Computed values

1. gas-phase dissociation Ru(allyl)2(cod) → Ru(allyl)(cod) + allyl, cod: 1,5-cyclooctadiene: PBE0-D3(BJ)//ωB97X-D3(BJ) (remark: not checked against measurements) energy required to break the bond at T = 0 K 2.27 eV
2. the gas-phase dissociation IrOCl → IrCl + O: ωB97M-V//ωB97X-D3(BJ) (remark: not checked against measurements; unsure, as CCSD(T) disagrees) energy required to break the bond at T = 0 K 4.93 eV
3. gas-phase dissociation ZrCl(NMe2) → ZrCl + NMe2: r²SCAN-D4//ωB97X-D3(BJ) (remark: not checked against measurements; a ground state's spin is unsure) energy required to break the bond at T = 0 K 3.83 eV
4. gas-phase dissociation CoCp(C2H4) → CoCp + C2H4: ωB97M-V//ωB97X-D3(BJ) (remark: not checked against measurements) energy required to break the bond at T = 0 K 1.70 eV
5. dissociation of SiBrI₃ into SiBrI₂ and I in the gas phase: ωB97M-V//ωB97X-D3(BJ) (remark: not checked against measurements) energy required to break the bond at T = 0 K 2.83 eV
6. gas-phase dissociation Hf(SiH3)(OMe)3 → Hf(SiH3)(OMe)2 + OCH3: PBE0-D3(BJ)//ωB97X-D3(BJ) (remark: not checked against measurements) energy required to break the bond at T = 0 K 5.24 eV
7. gas-phase dissociation toluene → CH2Ph + H: ωB97M-V//ωB97X-D3(BJ) (remark: not checked against measurements) energy required to break the bond at T = 0 K 3.83 eV
8. the gas-phase dissociation AsOI → AsI + O: CCSD(T)//ωB97X-D3(BJ) (remark: not checked against measurements) energy required to break the bond at T = 0 K 5.03 eV
9. dissociation of gaseous Rh(CO)(N₂) into Rh(CO) and N₂: PBE0-D3(BJ)//ωB97X-D3(BJ) (remark: not checked against measurements) energy required to break the bond at T = 0 K 0.87 eV
10. gas-phase dissociation SiH2(OSiMe3) → SiH(OSiMe3) + H: r²SCAN-D4//ωB97X-D3(BJ) (remark: not checked against measurements) energy required to break the bond at T = 0 K 2.68 eV
11. gas-phase dissociation ZrCl2(OMe)2 → ZrCl(OMe)2 + Cl: r²SCAN-D4//ωB97X-D3(BJ) (remark: not checked against measurements) energy required to break the bond at T = 0 K 5.10 eV
12. gas-phase atomization of SiH to Si + H: r²SCAN-D4//ωB97X-D3(BJ) (remark: not checked against measurements) energy required to break the bond at T = 0 K 3.00 eV
13. the gas-phase dissociation Si(O)Me2 → Si(O)Me + CH3: ωB97M-V//ωB97X-D3(BJ) (remark: not checked against measurements) energy required to break the bond at T = 0 K 3.67 eV
14. gas-phase dissociation SnMe3(NC4H8) → SnMe2(NC4H8) + CH3, ligand: pyrrolidino: r²SCAN-D4//ωB97X-D3(BJ) (remark: not checked against measurements) energy required to break the bond at T = 0 K 2.48 eV
15. the gas-phase dissociation CoCl2(NH2) → CoCl2 + NH2: PBE0-D3(BJ)//ωB97X-D3(BJ) (remark: not checked against measurements) energy required to break the bond at T = 0 K 1.49 eV
16. gas-phase dissociation GeH(NMe2) → GeH + NMe2: ωB97M-V//ωB97X-D3(BJ) (remark: not checked against measurements) energy required to break the bond at T = 0 K 3.27 eV
17. dissociation of HfF₃(NH₂) into HfF₂(NH₂) and F in the gas phase: r²SCAN-D4//ωB97X-D3(BJ) (remark: not checked against measurements) energy required to break the bond at T = 0 K 6.86 eV
18. gas-phase dissociation AlMe(SH) → Al(SH) + CH3: CCSD(T)//ωB97X-D3(BJ) (remark: not checked against measurements) energy required to break the bond at T = 0 K 1.66 eV
19. the gas-phase dissociation SnH3(OMe) → SnH3 + OCH3: CCSD(T)//ωB97X-D3(BJ) (remark: not checked against measurements) energy required to break the bond at T = 0 K 3.36 eV
20. gas-phase dissociation Ru(cod) → Ru + cod, cod: 1,5-cyclooctadiene: ωB97M-V//ωB97X-D3(BJ) (remark: not checked against measurements; an atom's spin-orbit lowering may be too small) energy required to break the bond at T = 0 K 2.89 eV
21. gas-phase dissociation iPrOH → OiPr + H, parent molecule: isopropanol: B2GP-PLYP-D3(BJ)//ωB97X-D3(BJ) (remark: not checked against measurements) energy required to break the bond at T = 0 K 4.40 eV
22. dissociation of gaseous MnBr(CO)₂ into MnBr(CO) and CO: CCSD(T)//ωB97X-D3(BJ) (remark: not checked against measurements; spin-contaminated) energy required to break the bond at T = 0 K 0.66 eV
23. dissociation of gaseous SnCl₃(NH₂) into SnCl₃ and NH₂: r²SCAN-D4//ωB97X-D3(BJ) (remark: not checked against measurements) energy required to break the bond at T = 0 K 2.77 eV
24. dissociation of AsCl₂(SH) into AsCl(SH) and Cl in the gas phase: B2GP-PLYP-D3(BJ)//ωB97X-D3(BJ) (remark: not checked against measurements) energy required to break the bond at T = 0 K 3.09 eV